Simulation summary

clean (100) facet of TiN, ordered monolayer of the thiol C4H10S (R-SH → RS* + ½ H2, R = butyl), 2-molecule cell, 4.48 molecules/nm²
functional: rev-vdW-DF2
N_gauche in the tails: 0 per cell
avg. no. of bonds to substrate: 2 per molecule
mean bonding distance between sulfur in the molecule and titanium in the surface: 2.62 angstrom

bare Cu(100), ordered monolayer of the thiol C11H24S (R-SH → RS* + ½ H2, R = undecyl), 5.26 molecules per nm², 2 per cell
functional: rev-vdW-DF2
remark: without the metal adatoms that real thiolates bind
N_gauche in the tails: 0 per cell
avg. no. of bonds to substrate: 3.5 per molecule
mean bonding distance between sulfur in the molecule and copper in the surface: 2.38 angstrom

clean α-Al₂O₃(0001) surface, ordered monolayer of the carboxylic acid C9H18O2 (R-COOH → RCOO* + H*, R = octyl, H* on a surface anion), 1-molecule cell, 5.11 molecules/nm²
functional: rev-vdW-DF2
N_gauche in the tails: 0 per cell
avg. no. of bonds to substrate: 1 per molecule
bond distance between the adsorbate O and the surface Al: 1.79 angstrom

clean Au(111) single-crystal surface, ordered monolayer of the phosphonic acid C4H11O3P (R-PO(OH)2 → RPO3H* + ½ H2, R = butyl), 1-molecule cell, 3.43 molecules/nm²
functional: rev-vdW-DF2
remark: without the herringbone reconstruction
N_gauche in the tails: 0 per cell
avg. no. of bonds to substrate: 2 per molecule
mean bonding distance between oxygen in the molecule and gold in the surface: 2.29 angstrom

clean (101) facet of anatase-phase TiO₂, ordered monolayer of the phosphonic acid C4H11O3P (R-PO(OH)2 → RPO3H* + H*, R = butyl, H* on a surface anion), 1-molecule cell, 2.58 molecules/nm²
functional: rev-vdW-DF2
N_gauche in the tails: 0 per cell
avg. no. of bonds to substrate: 2 per molecule
mean bonding distance between oxygen in the molecule and titanium in the surface: 2.04 angstrom

clean Mo(110) single-crystal surface, ordered monolayer of the thiol C11H24S (R-SH → RS* + ½ H2, R = undecyl), 2-molecule cell, 4.09 molecules/nm²
functional: rev-vdW-DF2
N_gauche in the tails: 0 per cell
avg. no. of bonds to substrate: 3.5 per molecule
mean bonding distance between sulfur in the molecule and molybdenum in the surface: 2.52 angstrom

clean W(110) single-crystal surface, ordered monolayer of the sulfonic acid C12H26O3S (R-SO3H → RSO3* + ½ H2, R = dodecyl), 1-molecule cell, 4.72 molecules/nm²
functional: rev-vdW-DF2
N_gauche in the tails: 0 per cell
avg. no. of bonds to substrate: 3 per molecule
mean bonding distance between oxygen in the molecule and tungsten in the surface: 2.24 angstrom

clean monoclinic HfO₂(001), ordered monolayer of the sulfonic acid C4H10O3S (R-SO3H → RSO3* + H*, R = butyl, H* on a surface anion), 2-molecule cell, 2.53 molecules/nm²
functional: rev-vdW-DF2
remark: includes a rearrangement of the surface
N_gauche in the tails: 0 per cell
avg. no. of bonds to substrate: 2 per molecule
mean bonding distance between oxygen in the molecule and hafnium in the surface: 2.20 angstrom

bare Ru(0001), ordered monolayer of the sulfonic acid C4H10O3S (R-SO3H → RSO3* + ½ H2, R = butyl), 3.97 molecules per nm², 1 per cell
functional: rev-vdW-DF2
N_gauche in the tails: 0 per cell
avg. no. of bonds to substrate: 3 per molecule
mean bonding distance between oxygen in the molecule and ruthenium in the surface: 2.22 angstrom

clean Co(0001) single-crystal surface, ordered monolayer of the sulfonic acid C8H18O3S (R-SO3H → RSO3* + ½ H2, R = octyl), 1-molecule cell, 4.76 molecules/nm²
functional: rev-vdW-DF2
N_gauche in the tails: 0 per cell
avg. no. of bonds to substrate: 2 per molecule
mean bonding distance between oxygen in the molecule and cobalt in the surface: 2.00 angstrom

Si(111):H (1 H per topmost Si), ordered monolayer of the alkyne C20H38 (Si-H* + R-C≡CH → Si-CH=CHR*, R = octadecyl), 2-molecule cell, 3.13 molecules/nm²
functional: rev-vdW-DF2
N_gauche in the tails: 0 per cell
avg. no. of bonds to substrate: 1 per molecule
mean bonding distance between carbon in the molecule and silicon in the surface: 1.87 angstrom